Calculated properties

tetragonal PbSi4Ge5 (I-4m2), (100) surface plane, d_slab = 8.1 Å
functional: GGA-PBE
remark: doubtful: the cells may differ in a second way, such as a distortion that only some of them made, so their differences needn't come from the stated change
work function Φ: 4.69 eV

hexagonal InAl3C3 (P-6m2), lead substitutional on indium, 1-in-4 replacement
functional: GGA-PBEsol
substitution energy E_sub: 0.59 eV

MgSn3O4 (Amm2)
functional: PBE+D3(BJ)
orientationally averaged effective hole mass (harmonic average): 0.851 m_0

triclinic ordered ZrSnS1.5Se2.5 (P1), arsenic substitutional on selenium (site 4 of 5), 1-in-10 replacement
functional: r²SCAN
remark: doubtful: it includes the strain energy of another functional's geometry
substitution energy E_sub: 1.81 eV